amorphous HfO<sub>2</sub> with 6.7×10¹⁴ OH/cm², reaction SiMe3(NHSiMe3) → SiMe3* + NHSiMe3* (with one of the surface's OH pulled off it and onto the Si, so that the unit has no bond to the surface; SiMe3(NHSiMe3) = hexamethyldisilazane), in-plane cell area 1.19 nm² by r²SCAN+rVV10 (remark: a product has no bond to the surface, and might desorb; one patch of a glass that a learned potential made) => product-state length of the newly formed Si–O bond 1.67 Å, product-state length of the newly formed N–Hf bond 2.08 Å
TiN (100), bare, reaction [C2H4S2]H* + MoO2Cl2 → [C2H4S2]MoO2Cl* + HCl at a full inhibitor layer of 1,2-ethanedithiol (bound by ethanedithiol → C2H5S2* + ½ H2; 3.4 per nm²), in-plane cell area 1.78 nm², pressure of the gas 10 Pa by transition-state theory on optB88-vdW//r²SCAN+rVV10 (remark: not checked against measurements; a higher saddle may lie on the way; an unconfirmed saddle; the reference layer relaxed to a lower form; with estimated vibrations) => Arrhenius activation energy at 400 °C, relative to the adsorbed state 0.87 eV, log10 of the forward rate constant from the adsorbed state (s⁻¹) at 400 °C 6.7, base-10 logarithm of the reactive sticking coefficient, 400 °C -0.1
pristine cubic TaN(100), distorted, bis(acetylacetonato)dioxomolybdenum adsorbed, in-plane cell area 1.54 nm² by transition-state theory on r²SCAN+rVV10 (remark: not checked against measurements; a structure isn't fully relaxed; crowded by its periodic images; the adsorbed molecule has a nearly broken bond; the ideal slab's distortion is peculiar to this cell) => Arrhenius activation energy of molecular desorption at 250 °C 8.19 eV, log10(ν<sub>des</sub> / s⁻¹) for desorption of the intact molecule at 250 °C 23.7, log10 of the molecular desorption rate constant in s⁻¹ at 150 °C -73.9, log10 of the molecular desorption rate constant in s⁻¹ at 250 °C -55.2, log10 of the molecular desorption rate constant in s⁻¹ at 350 °C -42.6, log10 of the molecular desorption rate constant in s⁻¹ at 450 °C -33.4
Cu<sub>2</sub>O(100) with bridging OH at an areal density of 5.6/nm², standing in for copper's native oxide, reaction O-H* + MoO2(acac)2 → O-MoO2(acac)* + Hacac (MoO2(acac)2 = bis(acetylacetonato)dioxomolybdenum), in-plane cell area 1.43 nm² by HSE06-D3(BJ)//r²SCAN+rVV10 (remark: r2SCAN+rVV10 missed its lab check on barriers; a lower path may exist; crowded by its periodic images; its electronic state is in doubt; the saddle covers only part of the step) => E<sub>TS</sub> − E<sub>IS</sub>, with the adsorbed state as initial state (IS) 0.30 eV
H-terminated Si<sub>0.5</sub>Ge<sub>0.5</sub>(100)-(2×1) (one H per dimer atom), reaction Ge-H* + SiCl4 → Ge-Cl* + SiHCl3, in-plane cell area 1.22 nm², pressure of the gas 10 Pa by transition-state theory on HSE06-D3(BJ)//r²SCAN+rVV10 (remark: not checked against measurements; one random arrangement of the alloy) => log10[k<sub>des</sub>(product) (s⁻¹)] at 250 °C 12.9
bare Ru(0001), reaction Ru(acac)3 → Ru(acac)2* + acac* (Ru(acac)3 = tris(acetylacetonato)ruthenium) at a full inhibitor layer of (dimethylamino)trimethylsilane (bound by SiMe3(NMe2) → SiC5H14N* + ½ H2; 1.9 per nm²), less one molecule per cell,, 1.57 nm² cell by r²SCAN+rVV10 => reacting Ru-O distance at the transition state, shortest of 3 2.15 Å, longest reacting Ru–O distance at the TS (of 3) 2.39 Å, saddle-point distance d<sub>TS</sub> between the reacting Ru atoms 2.62 Å
amorphous MoO3 with 4.1 OH per nm² (a model of molybdenum's native oxide), H2 adsorbed on a full inhibitor layer of butanethiol (bound by BuSH + OH* → C4H9S* + H2O; 4.1 per nm²), 1.46 nm² cell by rev-vdW-DF2//r²SCAN+rVV10 (remark: r2SCAN+rVV10 missed its lab check on layers' densities and losses; one patch of a glass that a learned potential made) => energy change on adsorption of the intact molecule (negative if bound) -0.06 eV
hydroxylated rutile SnO<sub>2</sub>(110) (4.7 terminal and 4.7 bridging OH per nm²), reaction O-H* + Hf(NMe2)4 → O-Hf(NMe2)3* + HNMe2 (Hf(NMe2)4 = tetrakis(dimethylamido)hafnium), in-plane cell area 1.29 nm², pressure of the gas 10 Pa by transition-state theory on rev-vdW-DF2//r²SCAN+rVV10 (remark: this method missed its lab check on sticking probabilities; a lower, reacted state exists; an upper limit; no saddle was found; sensitive to the slab's thickness) => base-10 logarithm of the reactive sticking coefficient, 250 °C 0.0
amorphous SiO<sub>2</sub> with a methylated surface, used as a model of SiOCH, having 2.8 Si-CH<sub>3</sub> and 1.4 OH per square nanometer, bis(cyclopentadienyl)nickel adsorbed, in-plane cell area 1.45 nm² by transition-state theory on ωB97M-V//r²SCAN+rVV10 (remark: not checked against measurements; one patch of a glass that a learned potential made; the slab may have a lower form) => Arrhenius activation energy of molecular desorption at 250 °C 0.56 eV, log10 of the molecular desorption rate constant in s⁻¹ at 150 °C 9.6, log10 of the molecular desorption rate constant in s⁻¹ at 250 °C 10.9, log10 of the molecular desorption rate constant in s⁻¹ at 350 °C 11.8, log10 of the molecular desorption rate constant in s⁻¹ at 450 °C 12.4
Mo (110), bare, reaction ZnEt2 → ZnEt* + Et* (ZnEt2 = diethylzinc) at a full inhibitor layer of butanethiol (bound by BuSH → C4H9S* + ½ H2; 5.9 per nm²), in-plane cell area 1.54 nm², pressure of the gas 10 Pa by transition-state theory on r²SCAN+rVV10 (remark: not checked against measurements; from a constrained structure, not a true saddle; the inhibitors move aside, over an unknown barrier; the product can fall back, so it assumes a further step that takes 1 s; the top may be a constrained point on the way into the layer; with estimated vibrations) => log10(net TOF / s⁻¹) at 150 °C, without competing reactions -16.7, log10(net TOF / s⁻¹) at 250 °C, without competing reactions -16.1, log10(net TOF / s⁻¹) at 350 °C, without competing reactions -15.6
Pt (111), bare, reaction Hf(NMe2)4 → Hf(NMe2)3* + NMe2* (Hf(NMe2)4 = tetrakis(dimethylamido)hafnium) at a full inhibitor layer of pyridine (bound by pyridine → C5H4N* + ½ H2; 4.2 per nm²), in-plane cell area 1.67 nm² by r²SCAN+rVV10 (remark: not checked against measurements; from a constrained structure, not a true saddle) => E<sub>TS</sub> relative to the separated reactants 2.53 eV, E<sub>TS</sub> − E<sub>IS</sub>, with the adsorbed state as initial state (IS) 3.24 eV, ΔE‡ shift of the TS level by the inhibitor (inhibited − uninhibited, best site on each) 5.91 eV
Cu (111), bare, reaction Ru(tmm)(CO)3 → Ru(CO)3* + tmm* (Ru(tmm)(CO)3 = tricarbonyl(trimethylenemethane)ruthenium) at a full inhibitor layer of octylphosphonic acid (bound by OctPO3H2 → PC8H18O3* + ½ H2; 5.4 per nm²), less one molecule per cell,, in-plane cell area 1.48 nm², pressure of the gas 10 Pa by transition-state theory on rev-vdW-DF2//r²SCAN+rVV10 (remark: not checked against measurements; a surface atom is drawn up, over an unknown barrier; from a constrained structure, not a true saddle; its electronic state is in doubt; the inhibitors move aside, over an unknown barrier; the reference layer relaxed to a lower form; with estimated vibrations) => Arrhenius activation energy at 250 °C, relative to the adsorbed state 3.53 eV, log10 of the forward rate constant from the adsorbed state (s⁻¹) at 250 °C -20.8, base-10 logarithm of the reactive sticking coefficient, 250 °C -36.2
W (110), bare, reaction C6H5* + H2O → C6H6 + OH* at a full inhibitor layer of C6H6 (bound by C6H6 → C6H5* + ½ H2; 2.7 per nm²), in-plane cell area 1.48 nm², pressure of the gas 10 Pa by transition-state theory on rev-vdW-DF2//r²SCAN+rVV10 (remark: r2SCAN+rVV10 missed its lab check on layers' densities and losses) => log10 of the reverse rate constant in s⁻¹ at 250 °C 8.6, E<sub>a</sub> for desorption of the gaseous product (Arrhenius, 250 °C) 1.12 eV, log10[k<sub>des</sub>(product) (s⁻¹)] at 250 °C 7.0, base-10 logarithm of the reactive sticking coefficient, 250 °C -3.8
W native oxide, modeled as a-WO<sub>3</sub> with 4.1 OH/nm², reaction O-H* + MoCl5 → O-MoCl4* + HCl at a full inhibitor layer of trimethoxy(propyl)silane (bound by Si(nPr)(OMe)3 + H* → SiC5H13O2* + CH4O; 2.0 per nm²), less one molecule per cell,, in-plane cell area 1.46 nm², pressure of the gas 10 Pa by transition-state theory on optB88-vdW//r²SCAN+rVV10 (remark: not checked against measurements; from a constrained structure, not a true saddle; one patch of a glass that a learned potential made; with estimated vibrations) => log10(net TOF / s⁻¹) at 250 °C, without competing reactions 0.8, log10(net TOF / s⁻¹) at 400 °C, without competing reactions 0.6, log10(net TOF / s⁻¹) at 550 °C, without competing reactions 0.5
Co (0001), bare, dicarbonyl(cyclopentadienyl)cobalt adsorbed on a full inhibitor layer of acetylacetone (enol) (bound by Hacac → C5H7O2* + ½ H2; 2.7 per nm²), less one molecule per cell,, in-plane cell area 1.47 nm² by r²SCAN+rVV10 (remark: not checked against measurements) => energy change on adsorption of the intact molecule (negative if bound) -2.28 eV
NH<sub>2</sub>/H-terminated Si(100)-(2×1) (one of each per dimer, all NH<sub>2</sub> on the same side of the dimer row), reaction Mo(CO)6 → Mo(CO)5* + CO, in-plane cell area 1.18 nm² by HSE06-D3(BJ)//r²SCAN+rVV10 (remark: r2SCAN+rVV10 missed its lab check on barriers) => E<sub>TS</sub> − E<sub>IS</sub>, with the adsorbed state as initial state (IS) 1.40 eV, E<sub>TS</sub> relative to the separated reactants 0.81 eV